crystal  symmetry  system  method  remark  result
ordered MgSn0.5Si0.5P2  I-4, No. 82  -  r2SCAN  -  magnetic moment 0.00 μB/atom
ordered Mg0.25Cd0.75S  Pmn2_1, No. 31  -  HSE06  -  magnetic moment 0.00 μB/atom
Pm15AsSe8O48  P1, No. 1  -  HSE06  4f levels left out  computed band gap with spin-orbit coupling 4.37 eV
CaLaCuSi3  Fmmm, No. 69  -  r2SCAN  -  shear modulus 60 GPa; Young's modulus 146 GPa
Sr7Pa4WF44  P1  -  r2SCAN  -  density 4.81 g/cm³; energy above competing phases 49 meV/atom; cohesive energy 5.17 eV/atom
Sc3AgN  I4/mcm, No. 140  -  r2SCAN  -  density 4.97 g/cm³; energy above competing phases -28 meV/atom; cohesive energy 4.97 eV/atom; states at Fermi level 0.80 per eV per atom
LiNb8O10  I4_1/amd, No. 141  -  r2SCAN  -  volume 12.4 Å³/atom
LaIr2O6  P-31m, No. 162  -  r2SCAN  -  computed least direct gap 0.39 eV
HgZn2Se3  Cc, No. 9  -  r²SCAN+D4  -  volume 24.5 Å³/atom
MgZr6Pb  P-6m2, No. 187  -  r2SCAN  -  formation energy -0.10 eV/atom
Zr3SiO  Cmcm, No. 63  (131)-oriented surface  r²SCAN+rVV10  -  surface energy 2.05 J/m2
InAlTe3  Cc, No. 9  (11-1)-oriented surface  r2SCAN  -  surface energy 0.41 J/m2